Formula, Symmetry, Method, Remark, Bulk over shear modulus, Longitudinal sound speed [km/s], Transverse sound speed [km/s], Mean sound speed [km/s], Debye temperature [K], Minimum lattice thermal conductivity [W/(m K)]
orthorhombic Hg2InKS4, I222, r2SCAN+rVV10, -, 2.03, 2.85, 1.56, 1.73, 173, 0.37
orthorhombic Cs3PSe4, Pnma, r2SCAN+rVV10, -, 2.78, 2.42, 1.19, 1.34, 120, 0.24
monoclinic Rh2Y2Zn3, C2/m, r²SCAN, "metallic, and in good metals electrons carry most of the heat", 2.68, 4.48, 2.24, 2.51, 284, 0.72
cubic CGa2OSc6, Fm-3m, r²SCAN, "metallic, and in good metals electrons carry most of the heat", 1.26, 7.26, 4.50, 4.97, 575, 1.4
triclinic CaF6Fe, P-1, r2SCAN+U, -, 1.18, 3.48, 2.19, 2.41, 299, 0.76
Sr3TiRuO7, I4mm, r²SCAN, "metallic, and in good metals electrons carry most of the heat", 1.77, 7.04, 4.00, 4.44, 563, 1.5
orthorhombic BaMn2N3, Cmcm, r²SCAN, "metallic, and in good metals electrons carry most of the heat", 2.90, 4.00, 1.95, 2.19, 261, 0.70
rhombohedral AlRh4Ti2Y, R-3m, r²SCAN, "metallic, and in good metals electrons carry most of the heat", 5.11, 4.55, 1.79, 2.03, 240, 0.71
cubic AlIrPdSc, F-43m, r²SCAN, "metallic, and in good metals electrons carry most of the heat", 5.84, 4.62, 1.72, 1.96, 234, 0.72
henmilite B2Ca2CuH12O12, P-1, r²SCAN, -, 1.67, 5.68, 3.28, 3.64, 537, 1.7
cubic AlCoCr4S8, F-43m, r²SCAN, -, 2.22, 6.45, 3.42, 3.82, 438, 1.1
tetragonal CuPdScSi2, I-4m2, r²SCAN, "metallic, and in good metals electrons carry most of the heat", 2.36, 6.12, 3.18, 3.56, 427, 1.1